Computed values

We ran r2SCAN+rVV10 with HSE06 band edges on cubic LiCl(100)/orthorhombic Sr2SnS4(100) and found that its Ev(film) - Ev(substrate) is -1.96 eV and its Ec(film) - Ec(substrate) is 2.34 eV.

We ran r2SCAN+rVV10 with HSE06 band edges on tetragonal LaOCl(001)/TiO2(100) (P4_2/mnm) and found that its Ev(film) - Ev(substrate) is 0.225 eV and its Ec(film) - Ec(substrate) is 2.45 eV.

When R-3c InF3(10-11) on R-3 CaPdF6(10-11), fit 3 is calculated with r2SCAN+rVV10 with HSE06 band edges, the Ev(film) - Ev(substrate) is -1.70 eV and the Ec(film) - Ec(substrate) is 0.305 eV.

When orthorhombic CaB2O4(001)/orthorhombic CsS(101) is calculated with r2SCAN+rVV10 with HSE06 band edges, the Ev(film) - Ev(substrate) is -3.47 eV and the Ec(film) - Ec(substrate) is 1.05 eV.

When cubic Si(111)/hexagonal Si3N4(0001) is calculated with r2SCAN+rVV10 with HSE06 band edges, the Ev(film) - Ev(substrate) is 1.72 eV and the Ec(film) - Ec(substrate) is -2.95 eV. In the lab, the interface of Si with Si3N4 (amorphous) shows a valence band offset of 1.95 eV (in size, film, (001) face, face is that of the Si substrate) and a conduction band offset of 2.1 eV (Si3N4's edge is the higher, film, tunnelling barrier from n+ poly-Si gate).

When Fm-3m SrF2(110) on R-3c AlF3(10-14), fit 3 is calculated with r2SCAN+rVV10 with HSE06 band edges, the Ev(film) - Ev(substrate) is 2.76 eV and the Ec(film) - Ec(substrate) is 1.09 eV.

When hexagonal AlN(11-20)/orthorhombic Na2PtO2(001), fit 3 is calculated with r2SCAN+rVV10 with HSE06 band edges, the Ev(film) - Ev(substrate) is -0.651 eV and the Ec(film) - Ec(substrate) is 1.80 eV.

We ran r2SCAN+rVV10 with HSE06 band edges on cubic SrO(100)/tetragonal ZnP2(001) and found that its Ev(film) - Ev(substrate) is -1.70 eV and its Ec(film) - Ec(substrate) is 0.954 eV.

When cubic MgAl2O4(110)/tetragonal AlGaAs2(112) [zincblende (110)] is calculated with r2SCAN+rVV10 with HSE06 band edges, the Ev(film) - Ev(substrate) is -3.91 eV and the Ec(film) - Ec(substrate) is 1.61 eV.

We ran r2SCAN+rVV10 with HSE06 band edges on cubic LiBr(100)/hexagonal Li3N(11-20), fit 2 and found that its Ev(film) - Ev(substrate) is -2.97 eV and its Ec(film) - Ec(substrate) is 1.16 eV.

We ran r2SCAN+rVV10 with HSE06 band edges on tetragonal FeF2(101)/tetragonal NiF2(101) and found that its Ev(film) - Ev(substrate) is 2.40 eV and its Ec(film) - Ec(substrate) is 0.124 eV.

When trigonal SnS2(0001)/6H SiC(0001)B is calculated with r2SCAN+rVV10 with HSE06 band edges, the Ev(film) - Ev(substrate) is -0.278 eV and the Ec(film) - Ec(substrate) is -0.910 eV.